Calculated properties

Calculations on Ta4Mo (001) (I4/mmm) (8.2 Å film) with LDA (remark: doubtful: it includes the strain energy of another functional's geometry) yield a surface energy of 3.41 J m-2.